Computed values

two CsCl-type RuAl(110) crystals separated by 3 atomic planes of rock-salt TaN(111) with Ta termination, lowest layer named first, shared in-plane supercell holding 8:12:8 surface cells, peak strain 3%, angle between close-packed rows across the lower interface 7°, across the upper 7° / r2SCAN (remark: an idealized interface) / interlayer spacing (between the lower RuAl and the TaN): 2.27 Å / shortest Al-N distance (between the lower RuAl and the TaN): 3.70 Å / shortest Al-Ta distance (between the lower RuAl and the TaN): 2.76 Å / shortest Ru-N distance (between the lower RuAl and the TaN): 3.54 Å / shortest Ru-Ta distance (between the lower RuAl and the TaN): 2.48 Å
dissociative ionization of gas-phase SOCl2 by electron impact to give SCl2⁺ + O + 2e⁻ / B2GP-PLYP-D3(BJ)//ωB97X-D3(BJ) (remark: not checked against measurements) / thermochemical threshold energy at 0 K: 13.70 eV
amorphous InGaZnO4 with a low mass density of 5.53 g cm⁻³, O atom (bonded to 2 In and 2 Zn; 3.11 Å from the defect) at interstitial H (charge -1; as a hydroxyl; nearest metals In at 2.5 Å, In at 2.7 Å, Zn at 2.7 Å, In at 2.7 Å and In at 2.9 Å) / r2SCAN (remark: such values missed their lab check; a learned potential made the glass; metals trap two of the electrons, and in HSE06 such forms are almost never as stable as charge +1; includes a lasting rearrangement of the glass; the sign means little, as η is near 1) / quadrupole coupling C_Q of ¹⁷O: 2.31 MHz / field-gradient asymmetry η: 0.95
hexagonal La2O3 [P-3m1], Y on La's site, net spin 1 μB at charge +1 and 0 μB at charge 0 / HSE06 (remark: the host also self-traps holes; from an extrapolated curve; such barriers missed their lab check, and real ones can be far lower) / classical capture barrier from the configuration-coordinate curves (hole capture at charge 0): 0.09 eV / Marcus capture barrier (hole capture at charge 0): 0.12 eV
hydroxylated monoclinic ZrO2(-111) with 4.5 bridging OH nm⁻², reaction O-H* + Ru(EtCp)2 → O-Ru(EtCp)* + EtCpH (Ru(EtCp)2 = bis(ethylcyclopentadienyl)ruthenium) at a full inhibitor layer of aniline (bound by aniline + OH* → C6H6N* + H2O; 2.3 per nm²), less one molecule per cell,, 1.33 nm² of surface per supercell / r2SCAN+rVV10 (remark: not checked against measurements; an unconfirmed saddle) / transition-state energy (relative to the separated reactants): 1.18 eV / activation barrier (from the adsorbed state): 2.38 eV / shift of the transition-state energy by the inhibitor (inhibited less uninhibited surface, each at its best site): 0.40 eV
polar orthorhombic (Pca21) HfO2 with Lu on 3.12% of the cation sites and Ta on 3.12% of the cation sites, stress-free, one quasi-random Hf30LuTaO64 cell, single domain, axis 1 the long one and 3 along the polarization as counted from fluorite / LDA (remark: not checked against measurements) / elastic constant C11: 427 GPa / elastic constant C22: 416 GPa / elastic constant C33: 399 GPa / elastic constant C23: 140 GPa / elastic constant C13: 134 GPa / elastic constant C12: 171 GPa
Ru(0001) with a quarter monolayer of atomic oxygen adsorbed at hcp hollows in a (2×2) arrangement, surface O atom (bonded to 3 Ru, and to Pt of the adsorbate; 0.1 Å above the adsorbate-free surface's top heavy atom) beside intact adsorbed Pt(MeCp)Me3, at a coverage of 0.99/nm² / PBEsol ΔSCF on r2SCAN+rVV10 geometries (remark: its lab check passed, but had no case like this; partly dissociated, with a bond stretched by over 18%) / core-level O 1s binding energy (from the Fermi level, calibrated to one measured line): 530.72 eV
H/Si(001)-(2×1) with one subsurface Ga atom under the active site, reaction H* + H* → H2(g) (recombinative desorption) at neighbouring atoms of two dimers in one row (Si-H and Si-H), slab model with a 2.36 nm² lateral cell / HSE06-D3(BJ)//r2SCAN+rVV10 (remark: not checked against measurements) / desorption energy of the gaseous product: 0.08 eV
Ir(111)-(2×2) with 0.25 ML of O in fcc sites, Cl atom (in Cl2P; bonded to P, and to Ir of the surface) of reacted PCl3 (split into Cl2P (on Ir and O) and Cl (on Ir)), at a coverage of 0.98/nm² / r2SCAN ΔSCF on r2SCAN+rVV10 geometries (remark: its lab check passed, but had no case like this; other products may be lower) / core-level Cl 2p3/2 binding energy (from the Fermi level, calibrated to one measured line): 198.87 eV
nitrogen–arsenic neutral-atom pair in isolation, state: lowest found, energy reference: free atoms / scalar-relativistic LDA (remark: not checked against measurements) / interaction energy (0.125 Å apart): 10910.4 eV / interaction energy (0.15 Å apart): 7849.9 eV / interaction energy (0.2 Å apart): 4471.0 eV / interaction energy (0.25 Å apart): 2826.0 eV / interaction energy (0.3 Å apart): 1921.8 eV / interaction energy (0.35 Å apart): 1318.5 eV
the reaction SiF2CH3* → SiFCH3* + F* on Si-terminated MnP-type RhSi(011) (axes b < a < c) / rev-vdW-DF2 (remark: the saddle has no imaginary mode on a rigid slab) / Si-F distance in the transition state (breaking bond): 1.88 Å / net Bader charge on the adsorbate in the transition state: -0.14 e / zero-point correction to the forward barrier: 0.00 eV
4H-silicon carbide, vacant C site (Va_C), lowest-energy configuration for each charge state / DD-r2SCAN (remark: not checked against measurements) / lowest principal value of the elastic dipole (positive if it expands the crystal) (charge +2, Fermi level at the valence band top): -4.6 eV / middle principal value of the elastic dipole (positive if it expands the crystal) (charge +2, Fermi level at the valence band top): 2.0 eV / highest principal value of the elastic dipole (positive if it expands the crystal) (charge +2, Fermi level at the valence band top): 2.0 eV